DFT results

* LiCa4P3N6 in Im-3m: GGA-PBEsol incompressibility 69 GPa
* InGaNBi in Pmn21: PET-OMat-S (machine-learned potential) incompressibility 57 GPa
* CoNi2Pt3Cu6 in C2/m: SevenNet-0 (machine-learned potential) incompressibility 193 GPa
* VWCu2 in Cmmm: HSE incompressibility 205 GPa
* Li2CuBi in Cmcm: GGA-PBEsol incompressibility 33 GPa
* Ti3MoNi2 in P4/mmm: PET-OMat-S (machine-learned potential) incompressibility 155 GPa
* Li2BaTiO4 in I-42m: GGA-PBEsol incompressibility 81 GPa
* HfVW2 in Cmmm: GGA-PBEsol incompressibility 220 GPa
* YNi2Ga in R-3m: SevenNet-l3i5 (machine-learned potential) incompressibility 100 GPa
* ordered Cd0.6Zn0.4Te in I-4m2: Stillinger-Weber (force field) incompressibility 47 GPa
* HfSn3S5Se3 in R3m: MACE-MPA-0 (machine-learned potential) incompressibility 33 GPa
* ordered TaTiGe0.5Si0.5 in P4mm: MACE-MPA-0 (machine-learned potential) incompressibility 181 GPa
* Sr2TiGeO6 in Fm-3m: HISS incompressibility 213 GPa
* CsLi2P in Pmmn: PET-OMat-S (machine-learned potential) incompressibility 19 GPa
* Sc4AsSbPBi in P2/m: PET-MAD-S 1.6 (machine-learned potential) incompressibility 76 GPa
* NiPdZn2As2 in P-4m2: PET-OMat-S (machine-learned potential) incompressibility 103 GPa
* β-bismuth arsenate: PET-OMAD-S (machine-learned potential) incompressibility 132 GPa
* ordered Cd0.875Hg0.125Te in P3m1: GGA-PBEsol incompressibility 41 GPa
* Ir2Ag3 in R-3m: HSE12s incompressibility 183 GPa
* Li2ZnSiSe2S2 in C2: MACE-MPA-0 (machine-learned potential) incompressibility 37 GPa
* Ti2V2W3 in R-3m: GGA-PBEsol incompressibility 220 GPa
* Mn2InB2 in Cmmm: PET-OMat-S (machine-learned potential) incompressibility 153 GPa
* Ba2SrCa3As6 in R32: GGA-PBEsol incompressibility 44 GPa
* RbZnSbCl6 in P312: GGA-PBEsol incompressibility 16 GPa